| Compound | Space group | System | Method | Remark | Result |
|---|---|---|---|---|---|
| Ag3Cr3Se2STe3 | Cm | - | rSCAN | doubtful: it includes the strain energy of another functional's geometry | formation energy -0.39 eV/atom |
| tetragonal C2 Nb1 Ta1 | P4/mmm | (110) surface, 8.9 Å film | rev-vdW-DF2 | - | work function 3.91 eV |
| Ga1 In2 Se4 | - | neutral $\mathrm{V_{Se}}$ defect (next to 1 Ga) in a sheet, 28-atom cell | PW91 | doubtful | work function 4.09 eV |
| L10 CoPt | P4/mmm | (110) surface, 9.4 Å film | DFT-PBEsol | - | mean distance to the nearest neighbour 2.568 Å; distance between the film's outermost nuclei 7.474 Å; shortest distance between two atoms 2.547 Å |
| tetragonal Bi2 Pt1 | I4/mmm | (100) surface, 6.8 Å film | DFT-PBEsol | - | mean distance to the nearest neighbour 2.777 Å; distance between the film's outermost nuclei 5.044 Å; shortest distance between two atoms 2.722 Å |
| orthorhombic Al2 Li1 Na1 Se4 | C222$_{1}$ | - | PBE+D3(BJ) | doubtful: it includes the strain energy of another functional's geometry | formation energy -0.99 eV/atom |
| L10 PdPt | - | neutral $\mathrm{Pt_{Pd}}$ defect, 32-atom cell, Pt-rich | r2SCAN+D3(BJ)-ATM | - | formation energy -0.05 eV |
| trigonal Hf3 Se6 Te4 Ti2 | P3m1 | - | PBE+D3(BJ) | - | density of states within about 0.4 eV of the Fermi level 0.298 states/eV per atom |
| tetragonal Au1 Si3 Sr1 | I4mm | - | PET-OMat-S (machine-learned potential) | - | formation energy -0.36 eV/atom |
| R8 Si | - | neutral $\mathrm{V_{Si}}$ defect (site 2 of 2), 32-atom cell, from the pure elements | DFT (r2SCAN) | doubtful: it includes the strain energy of another functional's geometry | formation energy 2.84 eV |
| In2GaN3 | Cm | Pb substituting for Ga (site 2 of 2), 25% Pb | DFT-PBEsol | - | calculated gap between filled and empty levels 0.000 eV |
| trigonal C1 In2 S1 | P3m1 | - | DFT-PBEsol | - | calculated band gap 0.00 eV |